Computed values

the gas-phase dissociative electron attachment e⁻ + VCpF → VF + Cp⁻ was studied in B2GP-PLYP-D3(BJ)//ωB97X-D3(BJ) (remark: not checked against measurements), where its thermodynamic energy threshold E_thr at 0 K equals 2.82 eV.
Within r²SCAN+rVV10, the reaction O-Ti(C5Me5)(OMe)2* + H2O → O-Ti(C5Me5)(OH)(OMe)* + MeOH (co-reactant's ligand exchange; following O-H* + Ti(C5Me5)(OMe)3 → O-Ti(C5Me5)(OMe)2* + MeOH; the grafted Ti is bonded to one O of the surface) on α-cristobalite SiO2(101) surface with 4.9 single silanol groups/nm² (calculated in a cell of 1.63 square nanometers) (remark: not checked against measurements) is found to have an E(pre-reaction complex) − E(surface) − E(gas-phase reactant) of -0.76 eV, an overall reaction energy ΔE (isolated reactants → isolated products) of 0.17 eV, a ΔE_rxn (separated reactants → separated products, best site found) of -0.03 eV, a pre-desorption reaction energy E_rxn (vs. separated reactants) of -0.12 eV and an E_des of the gas-phase product of 0.29 eV.